trigonal MgVMo₃N₆ [P3̄1m, No. 162], (0001) surface plane by r2SCAN → surface energy per unit area 2.02 J/m2
tetragonal KFe₂OF₅ [P4/mmm, No. 123], (110) surface plane by r2SCAN+U → surface energy per unit area 0.67 J/m2
rhombohedral Mn₅Rh₄Pt [R3̄m, No. 166], (011̄5) surface plane by r2SCAN → surface energy per unit area 2.18 J/m2
Ca4IrAlSi2 [I4/mcm], (211) surface by r2SCAN → surface energy per unit area 0.71 J/m2
B20 CoSi [P213], (210) surface, no spin by PBEsol → surface energy per unit area 2.39 J/m2
tetragonal PbZr₂O₂ [I4/mmm, No. 139], (001) surface plane by r2SCAN → surface energy per unit area 1.18 J/m2
RbK2LiGe2Si2 [Pmmn], (210) surface by r2SCAN (remark: may be polar) → surface energy per unit area 0.35 J/m2
Cs2MgTe2 [P-4m2], (112) surface by r2SCAN+rVV10 → surface energy per unit area 0.21 J/m2
cubic BaZrO₃ [Pm3̄m, No. 221], (211) surface plane by r2SCAN → surface energy per unit area 1.42 J/m2
hexagonal InGaS₃ [P6₁, No. 169], (101̄0) surface plane by r2SCAN+rVV10 → surface energy per unit area 0.58 J/m2
monoclinic RbCdInBi₂ [P2/m, No. 10], (100) surface plane by r2SCAN+rVV10 → surface energy per unit area 0.36 J/m2
monoclinic BiCd₂Cl₇ [P2₁, No. 4], (102) surface plane by r2SCAN+rVV10 → surface energy per unit area 0.16 J/m2
tetragonal Hf₄Zr₃GeO₁₆ [I4̄m2, No. 119], (101) surface plane by r2SCAN → surface energy per unit area 1.27 J/m2
orthorhombic Bi₂Mg₁₀Te₇ [Imm2, No. 44], (332) surface plane by r2SCAN+rVV10 → surface energy per unit area 0.48 J/m2
orthorhombic AgMn₄AsTe₃ [Pmm2, No. 25], (103) surface plane by r2SCAN+rVV10 (remark: may be polar) → surface energy per unit area 0.48 J/m2
Ti2NbV [Fm-3m], (331) surface by r2SCAN → surface energy per unit area 2.08 J/m2
orthorhombic V₆Fe₁₂Ga₅Ge [Pmmm, No. 47], (010) surface plane by r2SCAN → surface energy per unit area 2.09 J/m2
orthorhombic Mg₂Ni₂H [Cmce, No. 64], (001) surface plane, spin-paired calculation by r2SCAN → surface energy per unit area 1.24 J/m2
tetragonal CuZnSiPSe₂ [I4̄2d, No. 122], (001) surface plane by r2SCAN+rVV10 → surface energy per unit area 0.53 J/m2
trigonal BiI₂F [P3̄m1, No. 164], (112̄2) surface plane by r2SCAN+rVV10 → surface energy per unit area 0.27 J/m2
tetragonal CrTh₂N₄ [I4/mmm, No. 139], (110) surface plane, spin-paired calculation by PBEsol → surface energy per unit area 1.59 J/m2
tetragonal Cr₇MnSi₁₆ [P4/mmm, No. 123], (110) surface plane by r2SCAN → surface energy per unit area 1.85 J/m2
orthorhombic Ba₃GaAs₃ [Pnma, No. 62], (100) surface plane by r2SCAN → surface energy per unit area 0.55 J/m2
trigonal ZrMn₂Ir₃ [P3̄m1, No. 164], (0001) surface plane by r2SCAN → surface energy per unit area 2.07 J/m2